Calculated properties

With HSE06+D3(BJ), we obtain for C₂N₂Se₃ (Pnma) (2 GPa) (remark: doubtful) a directionally averaged hole effective mass (harmonic mean) of 1.129 m_e.

Calculations on CaLaCo₄Ge₄ (P4/mmm) with rev-vdW-DF2 yield a density of states N(E) averaged over approximately EF ± 0.2 eV of 0.713 states/eV per atom.

With PBEsol, we obtain for ordered In₀.₈Al₀.₂P₀.₆As₀.₄ (I4̄m2) (using the In₄AlP₃Sb₂ cell parameters) a bulk modulus B0 of 41 GPa.

Calculations on MgCu2PbSe4 (I-4) with r²SCAN yield a density of states N(E) averaged over approximately EF ± 0.2 eV of 0.256 states/eV per atom.

Calculations on Ni5Ag2Sn (I4/mmm) (on the lattice of Ni5Cu2Sn) with PBEsol yield a density of states N(E) averaged over approximately EF ± 0.2 eV of 0.876 states/eV per atom.

Calculations on ordered InP₀.₅As₀.₅ (Pm) with GFN1-xTB (tight binding) yield a bulk modulus B0 of 60 GPa.

With HSE12s, we obtain for C₂H₆Zn (P2₁/c) (remark: doubtful) a directionally averaged hole effective mass (harmonic mean) of 2.788 m_e.

With HSE06, we obtain for Ta₇Pt₆ (R3̄m) a calculated energy gap of 0.00 eV.

With PBEsol+DMFT, we obtain for CrNi₆Si (P4/mmm) a largest screened d-shell local moment in the paramagnetic phase of 2.222 Bohr magnetons and a maximum instantaneous local moment of a d shell of 2.864 Bohr magnetons.

Calculations on InAu₂Sb (P4/mmm) (uniaxial strain ∥ [100]: +1%, transverse dimensions constant) with PET-MAD-S 1.6 (machine-learned potential) yield an elastic strain energy of 0.619 meV per atom and a uniaxial stress (+ tensile, − compressive) of 0.850 GPa.

Calculations on Sc₃Cu₂Hg (P4/mmm) with WC yield a formation enthalpy of -0.46 eV atom⁻¹.

Calculations on Ga₅Bi₂AsSb₂ (I4̄m2) with MS1 yield a density of states N(E) averaged over approximately EF ± 0.2 eV of 0.032 states/eV per atom.

With r²SCAN, we obtain for Ga₅AlP₄Sb₂ (Pmm2) (remark: doubtful) an electron effective mass of 0.17 m_e.

With PBEsol, we obtain for Nb3Ru (Cmcm) (+3% biaxial strain in the (001) plane) a density of states N(E) averaged over approximately EF ± 0.2 eV of 0.614 states/eV per atom, an elastic strain energy of 26.02 meV per atom and an average in-plane normal stress (+ tensile, − compressive) of 8.497 GPa.

Calculations on Ti₂Fe₃Al (P4/mmm) (uniaxial [001] strain of +2%) with optB88-vdW yield a calculated energy gap of 0.00 eV.

Calculations on NbS (I41md) with HSEsol yield a calculated energy gap of 0.00 eV.

Calculations on ordered ZnSe₀.₂₅S₀.₂₅Te₀.₅ (Ama2) with PBEsol yield a formation enthalpy of -0.54 eV atom⁻¹.

Calculations on Hf₂PtNi₃Al₂ (P3m1) with MACE-MPA-0 (machine-learned potential) yield a softest optical mode frequency at q = 0 (negative if unstable) of 81.53 cm-1.

With rMS-RPBEl, we obtain for V₄Ga₂GeC (P3̄m1) a density of states N(E) averaged over approximately EF ± 0.2 eV of 0.790 states/eV per atom.

With HSE06, we obtain for ordered PbS₀.₄Se₀.₂Te₀.₄ (I4mm) a calculated smallest valence-to-conduction band gap at the same k-point of 1.030 eV and a median of the energy distribution of optical transitions of 2.943 eV.

Calculations on MnReB₈ (P2/m) with SCAN+rVV10 yield a formation enthalpy of -0.13 eV atom⁻¹.

With MACE-MPA-0 (machine-learned potential), we obtain for MgCdS2 (P-4m2) a bulk modulus B0 of 53 GPa.

Calculations on C₄H₁₂F₄O₂S₂Sn₂ (P1̄) (1.5 GPa) with r2SCAN+D3(BJ) yield a maximum first-shell bond length around sulfur of 1.537 Å and a relative volume change of -9.036 %.

With PBEsol, we obtain for Ti₃HfCN₃ (P4/mmm) a formation enthalpy of -1.64 eV atom⁻¹.